Computed values

| crystal | symmetry | method | maximum local magnetic moment [μB] | Js [T] | absolute DOS spin polarization at EF [%] | FM stabilisation energy against the most favourable competing order [meV per magnetic atom] |
|---|---|---|---|---|---|---|
| Ra₅PdTl₂ | Fmmm | r2SCAN | 0.18 | 0.03 | 59 | 40 |